AsAuS₄Tl₂ [P2₁/m], Mössbauer hyperfine parameters of 197Au | r2SCAN+rVV10 | ΔE_Q(Au): -5.59 mm/s | V_zz(Au): -51.0 ×10²¹ V/m² | EFG asymmetry parameter η at the Au site: 0.45
calcium hydrogen difluoride [Fddd], temp. 300 K | DFT (r2SCAN) | phonon thermal conductivity (κ_ph): 3.2 W m⁻¹ K⁻¹ | lattice contribution to thermal conductivity in the isotopically pure limit: 3.2 W m⁻¹ K⁻¹ | phonon thermal conductivity for a grain size of 100 nm: 2.8 W m⁻¹ K⁻¹ | phonon thermal diffusivity D_ph: 1.3 mm²/s | C_v-weighted anharmonic phonon linewidth as % of frequency: 5.9
H₆RuSr₂ [Fm-3m], temp. 300 K | DFT (r2SCAN) | phonon thermal conductivity (κ_ph): 12 W m⁻¹ K⁻¹ | lattice contribution to thermal conductivity in the isotopically pure limit: 13 W m⁻¹ K⁻¹ | phonon thermal conductivity for a grain size of 100 nm: 8.1 W m⁻¹ K⁻¹ | phonon thermal diffusivity D_ph: 7.4 mm²/s
Al₅C₃N [P6₃mc], B at the C position (B_C), at (0, 0, 0.35) on Wyckoff site 2a, growth optimized to form this defect | r2SCAN with HSE06 band edges | formation energy at the VBM for charge state 0: 0.79 eV
ordered ZnSe₀.₂S₀.₈ [P3m1], conduction electrons | HSE06 + spin-orbit coupling | Seebeck coefficient α for a doping density of 1e+18/cm³ at 300 K: -283 uV/K | Seebeck coefficient α for a doping density of 1e+19/cm³ at 300 K: -111 uV/K | Seebeck coefficient α for a doping density of 1e+20/cm³ at 300 K: -31 uV/K
Ca2CuAu6 [P-3m1] | DFT (r2SCAN) | V_zz(Au): -18.2 ×10²¹ V/m² | EFG asymmetry parameter η at the Au site: 0.39 | magnitude of C_Q(Au): 241 MHz | max. NQR freq. (Au): 123 MHz
GeO2 [Ama2], at 600 K | DFT (r2SCAN) | phonon thermal conductivity (κ_ph): 3.8 W m⁻¹ K⁻¹ | lattice contribution to thermal conductivity in the isotopically pure limit: 3.8 W m⁻¹ K⁻¹ | phonon thermal conductivity for a grain size of 100 nm: 3.2 W m⁻¹ K⁻¹ | phonon thermal diffusivity D_ph: 1.7 mm²/s | C_v-weighted anharmonic phonon linewidth as % of frequency: 3.5
Hf3Pd2PtGa3 [P-6] | DFT (r2SCAN) | V_zz(Pt): 3.46 ×10²¹ V/m² | EFG asymmetry parameter η at the Pt site: 0.00
Au₂PdPt [R3m] | DFT (r2SCAN) | V_zz(Pt): -7.94 ×10²¹ V/m² | EFG asymmetry parameter η at the Pt site: 0.00
AgCrNi₆ [P4/mmm] | r2SCAN + spin-orbit coupling | magnetocrystalline anisotropy coefficient: 0.11 MJ/m³ | magnetocrystalline anisotropy (MCA): 0.030 meV per magnetic atom | μ₀H_K: 0.88 T | magnetic hardness parameter √(K/(μ₀M_s²)): 1.21 | upper limit of the energy product: 18 kJ/m³
AgBa₄Ca [P4/mmm] | DFT (r2SCAN) | density of electronic states at ε_F: 0.55 per eV per atom
CaIrPdSi2 [I-4m2], 193Ir Mössbauer spectrum | DFT (r2SCAN) | ΔE_Q(Ir): -1.56 mm/s | V_zz(Ir): -10.1 ×10²¹ V/m² | EFG asymmetry parameter η at the Ir site: 0.00
IrPdZr₃ [Cmcm], Mössbauer hyperfine parameters of 193Ir | DFT (r2SCAN) | ΔE_Q(Ir): -1.18 mm/s | V_zz(Ir): -7.60 ×10²¹ V/m² | EFG asymmetry parameter η at the Ir site: 0.23
P₂S₇ [P-1] | r2SCAN + spin-orbit coupling | S (undoped, highest-σ direction, 900 K): 324 uV/K | zero-doping Seebeck coefficient at 900 K in the second most conductive principal direction: -1093 uV/K | undoped Seebeck coefficient along the third-best conducting direction at 900 K: 852 uV/K
Au₄Mn [I4/m] | r2SCAN + spin-orbit coupling | magnetocrystalline anisotropy coefficient: 0.028 MJ/m³ | magnetocrystalline anisotropy (MCA): 0.015 meV per magnetic atom; vs experiment: magnetic anisotropy constant = 0.3 MJ/m³ (uniaxial constant Ku, extrapolated to 0 K, torque magnetometry)
Er₂K₂NpSe₆ [C2/m] | r2SCAN+rVV10 | magnitude of the Np spin magnetic moment with spin-orbit coupling, excluding 4f moments: 2.87 Bohr magnetons